[r2SCAN with semicore states] amorphous InGaZnO4 of low density (5.24 g/cm³), O atom (bonded to 2 Ga and 2 Zn at 1.88 to 2.17 Å), defect-free, quenched sample 3 (remark: such values missed their lab check; a learned potential made the glass): quadrupole coupling C_Q of ¹⁷O = 2.24 MHz